First-principles data

An As atom (bonded to 1 Al at 2.43 Å and 3 Ga at 2.45 to 2.48 Å; 4.1 Å from the defect's centre; 4.9 Å into the Al0.25Ga0.75As from the interface) at Ga on As's site (charge -1; spin moment 1 μB; 4.9 Å into the Al0.25Ga0.75As from the interface) in a stack of pseudomorphic Al₀.₂₅Ga₀.₇₅As/GaAs(001) was studied in PBEsol ΔSCF on HSE06 geometries (remark: atoms' shifts narrowly missed their lab check; one small model of the interface; the alloy is an ordered stand-in; not converged with the cell's size), where its As 3d ΔBE, initial-state part (with defect minus without, same atom) equals -0.30 eV and its final-state relaxation contribution to the As 3d BE shift vs. the same atom with no defect equals -0.01 eV.